Computed values

formula	system	method	remark	log10 of the vapor pressure in Pa at 25 °C	log10 of the vapor pressure in Pa at 75 °C	log10 of the vapor pressure in Pa at 125 °C	log10 of the vapor pressure in Pa at 175 °C	sublimation temperature at 1 Torr vapor pressure [K]
solid-phase Ga(acac)3 (acac = acetylacetonate)	hypothetical molecular crystal built by substitution into the Al analogue's structure, P21/c, 4 f.u. per primitive cell	PBE0-D4//rev-vdW-DF2	the same calculation in rev-vdW-DF2 missed its lab check on differences between like compounds; melting and decomposition are ignored; this method overstates metal-organics' vapor pressures, on average over tenfold; a very soft mode may overstate the entropy and pressure	-1.4	1.7	4.1	5.9	355